First-principles data

- perovskite BaTiO3 with 4 Ba replaced by La and 4 Ti by Sc in a supercell of 8 formula units, one quasi-random cell, stress-free, space group Cc, pseudocubic axes a ≤ b ≤ c: r2SCAN+rVV10 (remark: not checked against measurements; includes local shifts around the defects) average Ti polar off-centering along a 0.069 angstrom, average polar displacement of Ti along b 0.069 angstrom, mean polar off-centring of titanium along the c axis 0.080 angstrom
- pristine (10-10) surface of wurtzite ZnO, ordered monolayer of the thiol C12H23F3S (R-SH → RS* + H*, R = 12,12,12-trifluorododecyl, H* on a surface anion): optB88-vdW on rev-vdW-DF2 geometries (remark: this kind of calculation missed its lab check) molecular areal density of lowest energy per molecule (candidates 2.39, 2.98 and 3.98) 2.98 molecules/nm²